We ran DFT (PBEsol) on Cs2PdC2 in P-3m1 and found that its calculated bandgap is 1.60 eV. When PtSe4Zr in P2/m (strained +3.38% in shear between [001] and [010]) is calculated with r²SCAN0, the calculated bandgap is 0.00 eV.